- Ti3TaC2 (P6_3/mmc, no. 194): PBEsol average DOS within approximately ±0.4 eV of the Fermi level 0.591 states/eV per atom
- Ba3ZrRu2O9 (P63/mmc), Cr substituting for Ru, 1 in 4: HSE06 (remark: doubtful: the cell isn't fully relaxed) average DOS within approximately ±0.4 eV of the Fermi level 0.014 states/eV per atom, net spin magnetic moment per cell 2 μB, highest spin moment of any atom 2.490 μB
- La2Co3Ir3Rh4 (Imm2): PBEsol average DOS within approximately ±0.4 eV of the Fermi level 1.439 states/eV per atom, spin polarisation of the electronic states near the Fermi level -31.33 %, highest spin moment of any atom 1.339 μB, mixing enthalpy with respect to P6/mmm LaIr3Rh2 and P6/mmm LaCo3Rh2 -8.195 meV per atom
- Cu2Al3 (P-3m1), Hf substituting for Cu, 1 in 12: HSE12s average DOS within approximately ±0.4 eV of the Fermi level 0.231 states/eV per atom
- copper, substitutional As, on 1 of 27 sublattice sites: HSE06 (remark: doubtful) average DOS within approximately ±0.4 eV of the Fermi level 0.250 states/eV per atom
- NbSe5, Br-for-Se substitution (next to 1 Nb and 2 Se) in a sheet, on 1 of 30 sublattice sites: HSEsol average DOS within approximately ±0.4 eV of the Fermi level 0.247 states/eV per atom
- SrMg2PtGe (I4mm, no. 107), neutral Sr monovacancy, supercell size: 25 atoms: r²SCAN average DOS within approximately ±0.4 eV of the Fermi level 0.447 states/eV per atom
- Pd3Cu13 (Amm2, no. 38), neutral Pd monovacancy (next to 11 Cu and 1 Pd), supercell size: 32 atoms: HSE06 average DOS within approximately ±0.4 eV of the Fermi level 0.219 states/eV per atom
- La2Pt3Zn4In (P-4m2, no. 115): r2SCAN+SOC average DOS within approximately ±0.4 eV of the Fermi level 0.526 states/eV per atom
- Ba2PdCuAl6 (R-3m, no. 166), Sr-for-Ba substitution, on 1 of 8 sublattice sites: HSEsol+SOC average DOS within approximately ±0.4 eV of the Fermi level 0.231 states/eV per atom
- Mg2Pt6B (Fm-3m, no. 225), Ca-for-Mg substitution, on 1 of 8 sublattice sites: PBEsol average DOS within approximately ±0.4 eV of the Fermi level 0.483 states/eV per atom
- RuBi2O6 (C2/m, no. 12), Te-for-Bi substitution (8-fold site), on 1 of 8 sublattice sites: PBEsol average DOS within approximately ±0.4 eV of the Fermi level 0.345 states/eV per atom
- HfZrNb2N4 (P-6m2, no. 187), neutral N monovacancy (next to 3 Nb and 3 Zr), supercell size: 32 atoms: r²SCAN average DOS within approximately ±0.4 eV of the Fermi level 0.370 states/eV per atom
- B2 cobalt aluminide (Pm-3m, no. 221): MS-PBEl average DOS within approximately ±0.4 eV of the Fermi level 0.434 states/eV per atom
- CaCu6Si2 (P4/mmm, no. 123): PBEsol average DOS within approximately ±0.4 eV of the Fermi level 0.298 states/eV per atom
- TiAl3-type Pd3In, Au-for-In substitution, on 1 of 8 sublattice sites: r2SCAN+SOC average DOS within approximately ±0.4 eV of the Fermi level 0.641 states/eV per atom
- CaLa2CoBi (P2/m, no. 10), Sr-for-La substitution, on 1 of 12 sublattice sites: HSE12s average DOS within approximately ±0.4 eV of the Fermi level 0.492 states/eV per atom
- Ta4VMoC4 (P-1), Zr substituting for Ta (site 2 of 2), 1 in 12: BLYP average DOS within approximately ±0.4 eV of the Fermi level 0.559 states/eV per atom
- MnFe2Ni3 (P4/mmm, no. 123), Au-for-Ni substitution (site 4 of 4), 8.33% Au doping: PBEsol average DOS within approximately ±0.4 eV of the Fermi level 1.040 states/eV per atom, spin polarisation of the electronic states near the Fermi level 4.15 %, net spin magnetic moment per cell 35.03 μB, highest spin moment of any atom 2.610 μB
- MgLa2Al (P4/mmm), Zn substituting for Al, 1 in 8: PBEsol average DOS within approximately ±0.4 eV of the Fermi level 0.848 states/eV per atom
- MoPtNi2 (Pnma, no. 62), Al-for-Pt substitution, on 1 of 8 sublattice sites: vdW-DF2 average DOS within approximately ±0.4 eV of the Fermi level 0.822 states/eV per atom
- Zr5Te6 (P-3m1, no. 164), Sc-for-Zr substitution (site 4 of 4), on 1 of 15 sublattice sites: r²SCAN average DOS within approximately ±0.4 eV of the Fermi level 0.572 states/eV per atom
- Bi2Te3-type In2Te3 (R-3m), Sb substituting for In, 1 in 14: LDA (remark: doubtful: the cells may differ in a second way, such as a distortion that only some of them made, so their differences needn't come from the stated change) average DOS within approximately ±0.4 eV of the Fermi level 0.239 states/eV per atom
- Co6Fe3AlIn2 (Immm, no. 71): r²SCAN average DOS within approximately ±0.4 eV of the Fermi level 0.558 states/eV per atom, spin polarisation of the electronic states near the Fermi level -37.87 %, modulus of rigidity (Hill average) 86.14 GPa, E_VRH 221.1 GPa, highest spin moment of any atom 3.047 μB, mixing enthalpy with respect to Fm-3m Co2FeAl and Fm-3m Co2FeIn 9.045 meV per atom